Formula & Space group & System & Method & Remark & Result & expt. \\
\hline
monoclinic YCAt & C2/m & - & r²SCAN+D4 & - & bulk modulus 28 GPa & - \\
orthorhombic TcMoSc5C7 & Amm2 & - & PBEsol & - & energy of formation -0.5 eV per atom & - \\
monoclinic GeSe & C2/m & - & optB86b-vdW & - & density 5.28 g/cm³; energy above competing phases 9 meV/atom & GeSe (orthorhombic, Pnma): density = 5.52 g/cm³ \\
Mg6ZnVO8 & P4/mmm & - & Boltzmann equation in the hybrid HSE06 & - & mean width of the phonons, as a share of their frequency, at 300 K by the Boltzmann equation in HSE06 1.23 % & - \\
(001) tetragonal ScNb2MoC3H surface & P4/mmm & - & PBEsol & - & surface energy 1.9 J/m² & - \\
orthorhombic NbMg6O8 & Cmme & - & HSE06 & - & calculated least direct gap 1.60 eV & - \\
LiGa2AsTe2 & I-4m2 & bands: hse06, direction: fastest, kelvin: 300, field: 100, length: 50 & ensemble Monte Carlo (on r²SCAN's valleys corrected by HSE06) & - & electron mobility along the field by Monte Carlo 1400 cm²/(V s) & - \\
cubic CuMgGe & F-43m & - & PBEsol & - & net moment 0.0 μB per atom & - \\
spinel Ni2LiO4 & - & - & r2SCAN & - & lowest plasma frequency of any direction 1.97 eV; highest plasma frequency of any direction 1.97 eV; plasma frequency along a 1.97 eV; plasma frequency along b 1.97 eV; plasma frequency along c 1.97 eV; root-mean-square Fermi velocity 1.68 10⁵ m/s & - \\
trigonal AlYTeO6 & P-31c & - & r2SCAN & - & lattice thermal conductivity in its best direction at 300 K by the Boltzmann equation in r2SCAN 12.63 W/(m K) & - \\
triclinic Zn7Be2As6 & P-1 & - & r2SCAN & - & volume 19 Å³ per atom & - \\
HfZnGa2 & P4/mmm & - & phonons alone in PBEsol, at 300 K, with spin-orbit coupling & - & phonon-limited resistivity at 300 K, with spin-orbit coupling 8.69 μΩ cm; mean free path of electrons at 300 K, with spin-orbit coupling 15.7 nm & - \\
(112) tetragonal PtNiLiSb surface & P4/nmm & spin-unpolarized & PBEsol & - & surface energy 0.8 J/m² & - \\
orthorhombic Rh2Mg2B & Cmce & - & r2SCAN & - & shear modulus 72 GPa; Young's modulus 185 GPa & - \\
monoclinic Bi2Pb5Te8 & C2/m & - & HSE06 & without spin-orbit coupling & calculated band gap 0.1 eV & - \\
orthorhombic Cu6SrO4 & Pbcn & - & r²SCAN+U & - & volume 15 Å³ per atom & - \\
Mg2Si5O12 & P2/c & - & r2SCAN & without LO-TO splitting & top optical phonon 1201 cm⁻¹ & - \\
FeSi-type OsSi & P213 & temperature: 300, mass of: Os, mass: 101.0 & Boltzmann equation in r²SCAN, with Os's mass set to 101 & - & mean lattice thermal conductivity at 300 K by the Boltzmann equation in r2SCAN, with one element's mass changed 18.81 W/(m K); lattice thermal conductivity in its best direction at 300 K by the Boltzmann equation in r2SCAN, with one element's mass changed 18.81 W/(m K); lattice thermal conductivity in its worst direction at 300 K by the Boltzmann equation in r2SCAN, with one element's mass changed 18.81 W/(m K); ratio of the best direction's lattice thermal conductivity to the worst's at 300 K by the Boltzmann equation in r2SCAN, with one element's mass changed 1.00; mean lattice thermal conductivity with one isotope of each element at 300 K by the Boltzmann equation in r2SCAN, with one element's mass changed 19.04 W/(m K); mean width of the phonons, as a share of their frequency, at 300 K by the Boltzmann equation in r2SCAN, with one element's mass changed 0.50 % & - \\
monoclinic Sc2KTe4 & P2/m & - & r2SCAN & - & calculated band gap 0.0 eV & - \\
cubic Au4ZrSc3 & Im-3m & - & revTPSS & - & density 10.93 g/cm³; states at Fermi level 0.84 per eV per atom & - \\
K3MoO4 & P-1 & - & Boltzmann equation in r²SCAN+U & without scattering by spins & ratio of the best direction's lattice thermal conductivity to the worst's at 300 K by the Boltzmann equation in r2SCAN+U 1.67; lattice thermal conductivity in its worst direction at 300 K by the Boltzmann equation in r2SCAN+U 1.12 W/(m K); mean lattice thermal conductivity in r2SCAN+U at 300 K 1.48 W/(m K) & - \\
rhombohedral MoTiMgO6 & R3 & - & r²SCANh & - & volume 11 Å³ per atom & - \\
trigonal In2TeO6 & P312 & - & HSE06 & - & energy of formation -1.3 eV per atom & - \\
BeGeAs2 & I-42d & temperature: 300 & Boltzmann equation in r²SCAN & - & mean lattice thermal conductivity in r2SCAN at 300 K 45.2 W/(m K); lattice thermal conductivity in its worst direction at 300 K by the Boltzmann equation in r2SCAN 43.86 W/(m K); ratio of the best direction's lattice thermal conductivity to the worst's at 300 K by the Boltzmann equation in r2SCAN 1.05; mean width of the phonons, as a share of their frequency, at 300 K by the Boltzmann equation in r2SCAN 0.20 %; share of the lattice thermal conductivity that is tunnelling between modes at 300 K by the Boltzmann equation in r2SCAN 0.00 % & - \\